La2ScIn3 (P4/mmm)
functional: DFT (r2SCAN)
hyperbolic bandwidth: 0.00 eV
avg. Im ε_inter for λ from 800 to 2500 nm: 40

Mg4IrZn2 (R-3m)
functional: DFT (r2SCAN)
hyperbolic bandwidth: 0.00 eV
avg. Im ε_inter for λ from 800 to 2500 nm: 25